Computed values

At the DFT (PBEsol) level, InGaAlP₂As [Cm, No. 8] shows an average volume per atom of 22.7 Å³ per atom.
According to HISS, Mg₂AgGaTe₄ [I4̄2m, No. 121] (+3% strain applied along the [001] axis) has a calculated direct gap Eg,dir of 2.556 eV, a strain energy of 2.553 meV per atom and an applied uniaxial stress (σ > 0 for tension) of 0.891 GPa.
At the DFT (PBEsol) level, lithium monoboride [P6₃/mmc, No. 194] (same cell size and shape as IrB) shows a lowest ω_opt(Γ) (< 0 if imaginary) of -409.4 cm⁻¹.
According to r2SCAN+SOC, mercuric molybdate [C2/c, No. 15] (ε_biax = +2.4% in the (100) plane) has a strain energy of 3.947 meV per atom and a mean in-plane normal stress in the tension-positive convention of 1.830 GPa.
According to DFT (PBEsol), Mo₄W₅ [P3̄m1, No. 164] (+3% shear deformation between [11̄00] and [0001]) (remark: without LO-TO splitting) has a highest phonon wavenumber at q = 0 (without LO–TO splitting) of 259 cm⁻¹.
According to DFT (PBEsol), PbGe3Si [Imm2] (+3% uniaxial strain along [010]) has an average volume per atom of 25.6 Å³ per atom.
At the PET-OMAD-S (machine-learned potential) level, Cs₂AgRhCl₆ [P3̄m1, No. 164] (ε_biax = -2% in the (101̄0) plane) shows a strain energy of 1.631 meV per atom and a mean in-plane normal stress in the tension-positive convention of -0.501 GPa.
According to DFT (r2SCAN), Au3Sn6BiSb2 [C2/m] (+1.5% uniaxial strain along [001]) has a unit-cell parameter a of 7.286 Å, a b lattice parameter of 12.71 Å, a c of 7.225 Å, a density of 9.286 g/cm3, an average nearest-neighbor distance of 2.886 Å and a minimum distance from Sn to its nearest neighbors of 2.814 Å.